Computed values

CHGNet 0.3.0 (machine-learned potential) predicts that rhombohedral SrNi4O8 (space group #166) has a lowest optical phonon at the zone centre (negative if imaginary) of 51.81 cm⁻¹.

PBEsol predicts that orthorhombic B3AlSb3As (space group #25) has a formation energy of 0.3 eV per atom.

HSE06 predicts that monoclinic IrSbP (space group #14) (+1.6% biaxial strain in the (001) plane, other dimensions held) has a mean distance to the nearest neighbour of 2.433 Å, a shortest distance from Ir to its first shell of neighbours of 2.365 Å and a longest distance from Ir to its first shell of neighbours of 2.840 Å.

r²SCAN predicts that monoclinic ZrCo3Ge2Si2 (space group #6) has a density of 7.133 g/cm³, a mean distance to the nearest neighbour of 2.362 Å, a lattice constant a of 4.932 Å, a lattice constant b of 3.726 Å, a lattice constant c of 6.015 Å and a β of the conventional cell of 98.61 °.